{"compound": "platinum germanide (PtGe)", "space_group": "P6_3/mmc, No. 194", "system": "constrained to the NiGe lattice", "method": "r²SCAN", "electronic density of states near the Fermi level (within about 0.2 eV) [states/eV per atom]": 0.253}